First-principles data

[LDA] MnFe3Al4 (P4/mmm) (remark: without LO-TO splitting): top optical phonon = 363 cm⁻¹
[PBEsol] Na2Te5 (C2/m) (remark: without LO-TO splitting): top optical phonon = 144 cm⁻¹
[rev-vdW-DF2] InPO (C2/m) (remark: without LO-TO splitting): top optical phonon = 480 cm⁻¹
[MACE-MPA-0 (machine-learned potential)] tetragonal VCu7Ge2 (I4/mmm, no. 139) (remark: without LO-TO splitting): top optical phonon = 222 cm⁻¹
[PET-OMAD-S (machine-learned potential)] rhombohedral Ga4BN2As3 (R3m, no. 160) (remark: without LO-TO splitting): top optical phonon = 706 cm⁻¹
[PET-MAD-S 1.6 (machine-learned potential)] Sr3Cd2P4 (C2/m) (remark: without LO-TO splitting): top optical phonon = 389 cm⁻¹
[MACE-MPA-0 (machine-learned potential)] CoAu2Pd (P4/mmm) (remark: without LO-TO splitting): top optical phonon = 178 cm⁻¹
[PBEsol] IrCo2NiGa4 (R-3m) (remark: without LO-TO splitting): top optical phonon = 229 cm⁻¹